Computed values

Ga2BiSb (P-4m2) | PET-MAD-S 1.6 (machine-learned potential) | volume: 30.5 Å³ per atom
Sn2TaSe4Te2 (C2/m, #12) | optB86b-vdW | density of states within about 0.2 eV of the Fermi level: 0.505 states/eV per atom